Simulation summary

Compound	System	Method	Remark	Total-energy difference, final state (relaxed slab, departed species at rest) minus initial state (undisturbed slab, free projectile) [eV]
Si(111):OH (1 ML, atop every top Si)	one impact of a neutral 25 eV Ar atom, along the surface normal, aiming point 0.1 Å from the uppermost Si atom, trajectory missing H 2.1 Å above the top by 0.70 Å and O 1.7 Å above the top by 0.18 Å, 0 K slab	r²SCAN+rVV10 on r²SCAN geometries	not checked against measurements; a longer run might end differently; one trajectory, not a mean	5.20